Simulation summary

gaseous RhCp(chd), chd: 1,3-cyclohexadiene; PBE0-D3(BJ); shortest Rh-C distance (centre to ligand): 2.087 Å; longest Rh-C distance (centre to ligand): 2.275 Å; intrinsic atomic orbital charge on the central Rh: 0.69 e; Bader charge on the central Rh: 0.47 e
α-cristobalite SiO2(101) with 4.9 Q³ silanols/nm², N atom (in C4H12NSi; bonded to 2 C and Si; accepting an H bond from O) of the adsorbed product of the step O-H* + SiH2(NEt2)2 → O-SiH2(NEt2)* + HNEt2, θ = 0.61 nm⁻²; PBEsol ΔSCF on r2SCAN+rVV10 geometries (remark: its lab check passed, but had no case like this; the product may have lower forms); core-level N 1s binding energy (from the vacuum level of the adsorbate-free surface, calibrated to one measured line): 404.58 eV
reaction Al(acac)(CH3)* → Al(acac)* + CH3* on Ni(111), acac: acetylacetonate; optB88-vdW//rev-vdW-DF2 (remark: this method puts whole depositions too far uphill); reaction energy (each species adsorbed separately): 0.08 eV
amorphous In-Ga-Zn oxide (In:Ga:Zn = 1:3:6), Zn atom (bonded to 4 O; 3.63 Å from the defect) at interstitial H (charge -1; as H on metal; nearest metals Ga at 1.6 Å, Ga at 2.3 Å, Zn at 2.6 Å, Zn at 3.1 Å and Zn at 3.3 Å); r2SCAN (remark: not checked against measurements; a learned potential made the glass; usually not the lowest form at this charge; without the cell's charged background, about 0.2 eV higher per unit of positive charge; with the core hole its sign may differ); initial-state Zn 1s binding-energy shift (relative to its element's mean in the defect-free film): -0.67 eV; initial-state Zn 1s binding-energy shift (relative to the same atom without the defect): -0.15 eV
diamond (carbon), manganese substitutional; G₀W₀@r2SCAN + r2SCAN relaxation energies (remark: less sure for a partly filled d or f shell; the host's gap may be too narrow; not converged with the cell's size; not checked against measurements); transition level above valence band (0/-1): 3.46 eV
gas-phase reaction GaMe2(NHiPr) → GaMe2(NH2) + propene; ωB97M-V//PBE0-D3(BJ) (remark: not checked against measurements); activation enthalpy at 298 K (one step): 294.4 kJ/mol; Gibbs energy of activation at 298 K and 1 bar (one step): 294 kJ/mol; Gibbs energy of activation at 500 K and 1 bar (one step): 294 kJ/mol; Gibbs energy of activation at 700 K and 1 bar (one step): 293 kJ/mol
β-gallium oxide (C2/m, no. 12), bismuth substituting for gallium, at the 4i position with 6 O nearest neighbours at 2.00 Å on average; HSE06 (remark: a further charge may be stable); highest stable charge: 2 e; lowest stable charge: 0.00 e
rock-salt titanium nitride, vacancy on the titanium sublattice adjacent to niobium substituting for titanium, in the lowest-energy configuration along its migration path; r2SCAN (remark: not checked against measurements); lowest principal value of the elastic dipole (positive if it expands the crystal): -1.7 eV; middle principal value of the elastic dipole (positive if it expands the crystal): -0.9 eV; highest principal value of the elastic dipole (positive if it expands the crystal): -0.3 eV